YLuTl2O4 [P3m1, trigonal] was studied in HSE06+D3, where its calculated band gap equals 2.63 eV.